PtAg₆ (R3̄m) was studied in r2SCAN meta-GGA, where its bulk resistivity times mean free path along the axis where the product is largest equals 13.6 ×10⁻¹⁶ Ω m².
Within r2SCAN + spin-orbit coupling, K₅NpO₄(O₂)₂ (I4̄) is found to have a spin splitting ΔEVB of 5 meV and a conduction-band spin splitting of 21 meV.
Within r2SCAN meta-GGA, Zr₂CoSi (P2₁/m) is found to have a bulk resistivity times mean free path along the axis where the product is largest of 27.6 ×10⁻¹⁶ Ω m².
Within r2SCAN meta-GGA, ScZrGa4 (Immm) is found to have a mean atoms-in-molecules (AIM) basin volume for Sc of 11.8 Å^3, a mean atoms-in-molecules (AIM) basin volume for Zr of 16.0 Å^3 and a mean atoms-in-molecules (AIM) basin volume for Ga of 19.2 Å^3.